Simulation summary

HISS run on Si2N2O on Si(001), Si dangling bond (backed by three Si, a centre of the Pb family) with added F near the interface, 0.9 Å into the Si from interface 1 (remark: one site in one model; the site was built around H, so may be tight; a lower structure may be missing; not checked against measurements) finished: binding energy (positive if bound) relative to a free F atom (charge 0 before and after) = 5.48 eV, binding energy (positive if bound) relative to a free F atom (Fermi level at the VBM of Si) = 5.29 eV, binding energy (positive if bound) relative to a free F atom (Fermi level at mid-gap of Si) = 5.48 eV, binding energy (positive if bound) relative to a free F atom (Fermi level at the CBM of Si) = 5.47 eV
DFT-HSE06 run on oxygen vacancy with incorporated fluorine near the interface between amorphous ZrO2 and the amorphous Al2O3 beneath it, 0.9 Å into the amorphous Al2O3 from interface 1 (remark: one site in one model; includes a wider rearrangement of the stack; not checked against measurements) finished: binding energy (positive if bound) relative to a free F atom (charge +1 before and after) = 7.00 eV, binding energy (positive if bound) relative to a free F atom (charge 0 before and after) = 5.96 eV, binding energy (positive if bound) relative to a free F atom (Fermi level at the CBM of amorphous ZrO2) = 5.96 eV
DFT-HSE06 run on V_N + F near the Si3N4/Si(001) interface, 2.1 Å into the amorphous Si3N4 from interface 1 (remark: one site in one model; includes a wider rearrangement of the stack; not checked against measurements) finished: binding energy (positive if bound) relative to a free F atom (charge -1 before and after) = 6.45 eV
DFT-HSE06 run on nitrogen-vacancy–fluorine complex near the interface of Al2O3-capped GaN(0001), 0.9 Å into the GaN from interface 2, the N face, (000-1), of GaN against Al2O3 (remark: one site in one model; not checked against measurements) finished: binding energy (positive if bound) relative to a free F atom (charge +2 before and after) = 6.23 eV, binding energy (positive if bound) relative to a free F atom (charge +1 before and after) = 3.75 eV, binding energy (positive if bound) relative to a free F atom (charge 0 before and after) = 4.95 eV, binding energy (positive if bound) relative to a free F atom (Fermi level at mid-gap of GaN) = 5.36 eV, binding energy (positive if bound) relative to a free F atom (Fermi level at the CBM of GaN) = 4.73 eV
DFT-r2SCAN run on •N≡Ga3 dangling bond with an added F, near the interface of SiO2 on polar-face Al0.25Ga0.75N, 1.1 Å into the Al0.25Ga0.75N from interface 2, the N face, (000-1), of Al0.25Ga0.75N against SiO2 (remark: one site in one model; the site was built around H, so may be tight; a lower structure may be missing; the passivant doesn't stay bonded at the defect; the defect moves or rebonds away from this site; not checked against measurements) finished: binding energy (positive if bound) relative to a free F atom (charge -1 before and after) = 1.76 eV, binding energy (positive if bound) relative to a free F atom (Fermi level at the CBM of Al0.25Ga0.75N) = 2.62 eV
DFT-HSE06 run on N on O's site with added F near the interface of amorphous HfO2 on amorphous In2O3, 5.5 Å into the amorphous In2O3 from interface 1 (remark: one site in one model; includes a wider rearrangement of the stack; an unsure charge correction; not checked against measurements) finished: binding energy (positive if bound) relative to a free F atom (charge +4 before and after) = 4.11 eV
DFT-r2SCAN run on an O vacancy with added F near the interface of Si4O5N2 on Si(001), 0.6 Å into the amorphous Si4O5N2 from interface 1 (remark: one site in one model; not checked against measurements) finished: binding energy (positive if bound) relative to a free F atom (charge +1 before and after) = 6.89 eV, binding energy (positive if bound) relative to a free F atom (charge 0 before and after) = 5.89 eV, binding energy (positive if bound) relative to a free F atom (charge -1 before and after) = 6.86 eV, binding energy (positive if bound) relative to a free F atom (Fermi level at the VBM of Si) = 6.07 eV, binding energy (positive if bound) relative to a free F atom (Fermi level at mid-gap of Si) = 5.94 eV, binding energy (positive if bound) relative to a free F atom (Fermi level at the CBM of Si) = 6.32 eV
HISS run on nitrogen dangling bond with three Al neighbours plus an added F atom, near the interface of an Al2O3 on Al0.25Ga0.75N(0001) stack, 1.3 Å into the Al0.25Ga0.75N from interface 2, the N face, (000-1), of Al0.25Ga0.75N against Al2O3 (remark: one site in one model; the site was built around H, so may be tight; a lower structure may be missing; not checked against measurements) finished: binding energy (positive if bound) relative to a free F atom (charge 0 before and after) = 2.24 eV, binding energy (positive if bound) relative to a free F atom (Fermi level at the VBM of Al0.25Ga0.75N) = 1.05 eV
DFT-HSE06 run on F-decorated N dangling bond with two Si neighbours near the interface of Si3N4 on the polar surfaces of GaN, 5.4 Å into the amorphous Si3N4 from interface 1, the Ga face, (0001), of GaN against Si3N4 (remark: one site in one model; the site was built around H, so may be tight; a lower structure may be missing; a nearby site is lower; a lower state of another sort isn't counted; not checked against measurements) finished: binding energy (positive if bound) relative to a free F atom (charge 0 before and after) = 1.82 eV, binding energy (positive if bound) relative to a free F atom (Fermi level at the VBM of GaN) = 0.22 eV
HISS run on an O vacancy with added F near the interface of Al2SiO5 on GaN(0001), 1.1 Å into the amorphous Al2SiO5 from interface 2, the N face, (000-1), of GaN against Al2SiO5 (remark: one site in one model; not checked against measurements) finished: binding energy (positive if bound) relative to a free F atom (charge +1 before and after) = 6.93 eV, binding energy (positive if bound) relative to a free F atom (Fermi level at the CBM of GaN) = 5.07 eV
DFT-HSE06 run on N dangling bond (backed by two Si) with added F near the interface of nitrided SiO2 on Si0.75Ge0.25(110) strained to Si, 0.2 Å into the Si0.75Ge0.25 from interface 2 (remark: one site in one model; the defect moves or rebonds away from this site; the site was built around H, so may be tight; a lower structure may be missing; not checked against measurements) finished: binding energy (positive if bound) relative to a free F atom (charge 0 before and after) = 1.02 eV, binding energy (positive if bound) relative to a free F atom (Fermi level at the VBM of Si0.75Ge0.25) = 0.67 eV, binding energy (positive if bound) relative to a free F atom (Fermi level at mid-gap of Si0.75Ge0.25) = 1.02 eV, binding energy (positive if bound) relative to a free F atom (Fermi level at the CBM of Si0.75Ge0.25) = 1.02 eV